Calculated properties

Compound; Space group; System; Functional; Remark; Result
CuGeF4; C2/c; at 6 GPa; DFT-r2SCAN; -; "a-axis length 6.770 angstrom; b 10.82 angstrom; unit-cell parameter c 4.923 angstrom; density ρ 4.871 g/cc; mean NN distance 1.933 angstrom; shortest F nearest-neighbour distance 1.848 angstrom"
MgMnSe2; P4/mmm; at 10 GPa; DFT-PBEsol; not the ground state; "a-axis length 3.638 angstrom; unit-cell parameter c 15.47 angstrom; density ρ 5.769 g/cc; mean NN distance 2.542 angstrom; shortest Mn nearest-neighbour distance 2.511 angstrom; maximum distance from Mn to its first-shell neighbors 2.573 angstrom"